DFT results

zinc-blende GaSb (space group F-43m) by PET-MAD-S 1.6 (machine-learned potential) => calculated Vickers hardness (empirical relation) 4.339 GPa, speed of sound (longitudinal, polycrystalline) 3.976 km s⁻¹, vt (polycrystal) 2.286 km s⁻¹, θD^el 246.3 K [observed: Knoop hardness 448 kgf/mm² (single crystal), longitudinal speed of sound 4.26 km/s (298 K), transverse speed of sound 2.52 km/s, Debye temperature 265 K]